DFT results

Formula & Space group & Method & Result \\
\hline
La-Ag-Ga compound LaAg$_2$Ga & Amm2, no. 38 & r2SCAN & bare intraband plasma frequency ħω_p 3.07 eV; minimum unscreened plasma energy over polarizations 2.72 eV; lowest bulk plasmon energy 11.40 eV; plasmonic quality factor −ε$_1$/ε$_2$ at 633 nm 0.25; solar absorptance α$_s$ (opaque) 38 %; luminous transmittance of a 10 nm thick film 25 % \\
Ca-Pt-Au compound Ca$_2$PtAu & Amm2, no. 38 & r2SCAN & bare intraband plasma frequency ħω_p 4.53 eV; minimum unscreened plasma energy over polarizations 3.59 eV; lowest bulk plasmon energy 1.26 eV; photon-energy span of the clear window above the plasmon 0.00 eV; solar absorptance α$_s$ (opaque) 49 %; luminous transmittance of a 10 nm thick film 29 % \\